DFT results

At the PBE0-D3(BJ) level, gaseous LuI3 shows a r(Lu-I) between the central atom and the ligand of 2.752 Å, an IAO atomic charge at the Lu centre of 0.93 e and a Bader partial charge on the Lu centre of 1.94 e.